Q: What does harmonic transition-state theory on rev-vdW-DF2 give for the reaction (CH3)2NNH2* → N(CH3)2* + NH2* on Rh(111) precovered with 6.0 Cl per nm² (1.01 nm² cell) (remark: this method missed its lab check on clean surfaces' barriers; the layer rearranges into a higher form than its reference, and a lower one may exist; any barrier to entering the layer is left out; may be too fast, as any rise to the separated fragments isn't counted)?
A: The log10 of the reactive sticking coefficient at 300 °C, neglecting site blocking by the layer is 0.0.

Q: What does harmonic transition-state theory on r2SCAN+rVV10//rev-vdW-DF2 give for the elementary step CH3CH2I* → C2H5* + I* on Br-covered Mo(110) with 5.3 preadsorbed Br atoms per nm² (simulation cell of 1.12 nm² in the surface plane) (remark: the same calculation in rev-vdW-DF2 missed its lab check on clean surfaces' barriers; the layer rearranges into a higher form than its reference, and a lower one may exist; any barrier to entering the layer is left out)?
A: The log10 of the reactive sticking coefficient at 300 °C, neglecting site blocking by the layer is -0.1.

Task: estimate the harmonic transition-state theory on optB88-vdW//rev-vdW-DF2 result for the step CH3CH2OH* → CH3CHOH* + H* on DMBD-precovered Ru(0001) (1.3 DMBD/nm²) (1.59 nm² cell, dmbd: 2,3-dimethylbutadiene) (remark: the same calculation in rev-vdW-DF2 missed its lab check on clean surfaces' barriers; any barrier to entering the layer is left out).
Answer: log10 of the reactive sticking coefficient at 300 °C, neglecting site blocking by the layer -3.6

Task: estimate the harmonic transition-state theory on rev-vdW-DF2 result for Si2H6* → SiH3SiH2* + H* on I-precovered, Si-terminated tetragonal MoSi2(112) (5.6 I/nm²) (simulation cell of 1.24 nm² in the surface plane) (remark: this method missed its lab check on clean surfaces' barriers; the barrier may be far too high, as the path may not begin at the reactant's lowest pose; the surface itself rearranges; the layer rearranges into a higher form than its reference, and a lower one may exist; the search may have missed a lower arrangement of the layer).
Answer: log10 of the reactive sticking coefficient at 300 °C, neglecting site blocking by the layer -7.8

Task: estimate the harmonic transition-state theory on rev-vdW-DF2 result for the reaction Sc(acac)3* → Sc(acac)2* + acac* on Al/Sc-terminated Al3Sc(111) precovered with 15.3 Al per nm² (2.03 nm² cell, acac: acetylacetonate) (remark: this method missed its lab check on clean surfaces' barriers; the barrier may be far too high, as the path may not begin at the reactant's lowest pose; the surface itself rearranges; DFT didn't follow the whole path; may be too fast, as any rise to the separated fragments isn't counted).
Answer: log10 of the reactive sticking probability at 300 °C 0.0

Task: estimate the harmonic transition-state theory on r2SCAN+rVV10//rev-vdW-DF2 result for N2H4* dissociation to 2 NH2* on the Ir(111) surface covered with 7.8 CO per nm² (simulation cell of 1.03 nm² in the surface plane) (remark: the same calculation in rev-vdW-DF2 missed its lab check on clean surfaces' barriers; the layer rearranges into a higher form than its reference, and a lower one may exist; any barrier to entering the layer is left out; the saddle is mainly another motion than the bond's breaking).
Answer: log10 of the reactive sticking coefficient at 300 °C, neglecting site blocking by the layer 0.0

Task: estimate the harmonic transition-state theory on RPBE//rev-vdW-DF2 result for SiH3N(CH3)2* → N(CH3)2* + SiH3* on Si-terminated CoSi2(111) with 6.3 CH2CHCH2 nm⁻² preadsorbed (simulation cell of 1.12 nm² in the surface plane) (remark: the barrier may be too high, as the path starts above the reactants' lowest state; the surface itself rearranges; the layer rearranges into a higher form than its reference, and a lower one may exist; the search may have missed a lower arrangement of the layer; the barrier may be too low, as DFT didn't follow the whole path; a lower path may have been missed; may be too fast, as any rise to the separated fragments isn't counted).
Answer: log10 of the reactive sticking coefficient at 300 °C, neglecting site blocking by the layer -86.8

Q: What does harmonic transition-state theory on RPBE//rev-vdW-DF2 give for the reaction Ti(N(CH3)2)4* → Ti(N(CH3)2)3* + N(CH3)2* on Si-terminated C54-TiSi2(111) precovered with 5.5 I per nm² (simulation cell of 1.82 nm² in the surface plane) (remark: the barrier may be too high, as the path starts above the reactants' lowest state; the layer rearranges into a higher form than its reference, and a lower one may exist; any barrier to entering the layer is left out; may be too fast, as any rise to the separated fragments isn't counted)?
A: The log10 of the reactive sticking coefficient at 300 °C, neglecting site blocking by the layer is -25.7.

Task: estimate the harmonic transition-state theory on r2SCAN+rVV10//rev-vdW-DF2 result for RuF5* dissociation to RuF4* + F* on the (100) face of Al-terminated RuAl carrying 2.8 CH3CH(CH2)CH3 per nm² (simulation cell of 1.07 nm² in the surface plane) (remark: the same calculation in rev-vdW-DF2 missed its lab check on clean surfaces' barriers; any barrier to entering the layer is left out; may be too fast, as any rise to the separated fragments isn't counted).
Answer: log10 of the reactive sticking coefficient at 300 °C, neglecting site blocking by the layer 0.0

Q: What does harmonic transition-state theory on optB88-vdW//rev-vdW-DF2 give for the reaction HCl* → Cl* + H* on Al/Rh-terminated RhAl(110) precovered with 8.9 O per nm² (1.01 nm² cell) (remark: the same calculation in rev-vdW-DF2 missed its lab check on clean surfaces' barriers; the saddle has no imaginary mode on a rigid slab; the surface itself rearranges; may include a further rebuilding of the surface; any barrier to entering the layer is left out)?
A: The log10 of the reactive sticking coefficient at 300 °C, neglecting site blocking by the layer is -0.1.

Q: What does harmonic transition-state theory on rev-vdW-DF2 give for SiHCl3* dissociation to SiHCl2* + Cl* on the (110) face of Si-terminated Mo3Si carrying 3.0 CO per nm² (simulation cell of 1.35 nm² in the surface plane) (remark: this method missed its lab check on clean surfaces' barriers; any barrier to entering the layer is left out; DFT didn't follow the whole path)?
A: The log10 of the reactive sticking coefficient at 300 °C, neglecting site blocking by the layer is -0.4.

Q: What does harmonic transition-state theory on optB88-vdW//rev-vdW-DF2 give for the reaction Si2Cl6* → SiCl2SiCl3* + Cl* on Ni-terminated δ-Ni2Si(100) (axes b < a < c) precovered with 1.9 CH2CHCH2 per nm² (1.05 nm² cell) (remark: the same calculation in rev-vdW-DF2 missed its lab check on clean surfaces' barriers; any barrier to entering the layer is left out; the saddle is mainly another motion than the bond's breaking; may be too fast, as any rise to the separated fragments isn't counted)?
A: The log10 of the reactive sticking coefficient at 300 °C, neglecting site blocking by the layer is 0.0.